{"compound": "tetragonal GeB₂Te", "space_group": "I4̄2d, #122", "system": "(100) facet", "method": "r2SCAN meta-GGA", "remark": "may be polar", "surface energy [J/m2]": 0.9}
{"compound": "chalcopyrite NaPN2", "space_group": "I-42d", "system": "(101) surface", "method": "r2SCAN meta-GGA", "remark": "may be polar", "surface energy [J/m2]": 2.0}
{"compound": "Ti4Be2C5", "space_group": "P-3m1", "system": "(01-14) surface", "method": "r2SCAN meta-GGA", "surface energy [J/m2]": 1.9}
{"compound": "cubic IrNb₆Si", "space_group": "Pm3̄, #200", "system": "(110) facet", "method": "r2SCAN meta-GGA", "surface energy [J/m2]": 2.6}
{"compound": "triclinic Al₂Si₂O₇", "space_group": "P1̄, #2", "system": "(010) facet", "method": "r2SCAN meta-GGA", "surface energy [J/m2]": 0.6}
{"compound": "MgHfTeO6", "space_group": "P312", "system": "(10-12) surface", "method": "r2SCAN meta-GGA", "remark": "may be polar", "surface energy [J/m2]": 1.7}
{"compound": "tetragonal PbZnP₈", "space_group": "P4/nmm, #129", "system": "(001) facet", "method": "r2SCAN meta-GGA", "surface energy [J/m2]": 0.2}
{"compound": "rhombohedral Ca₃N₂", "space_group": "R3̄c, #167", "system": "(101̄4) facet", "method": "r2SCAN meta-GGA", "surface energy [J/m2]": 1.1}
{"compound": "ZnInGaGeAs4", "space_group": "I-4", "system": "(102) surface", "method": "r2SCAN meta-GGA", "surface energy [J/m2]": 0.7}
{"compound": "trigonal CdLi₂Te₂", "space_group": "P3m1, #156", "system": "(011̄3) facet", "method": "r2SCAN+rVV10", "surface energy [J/m2]": 0.3}
{"compound": "trigonal Ga₆ON₅", "space_group": "P3m1, #156", "system": "(0001) facet", "method": "r2SCAN meta-GGA", "surface energy [J/m2]": 0.3}
{"compound": "monoclinic Sn₃Ag₆Ge₃Si₄P₁₂", "space_group": "Cm, #8", "system": "(101̄) facet", "method": "r2SCAN+rVV10", "remark": "may be polar", "surface energy [J/m2]": 1.1}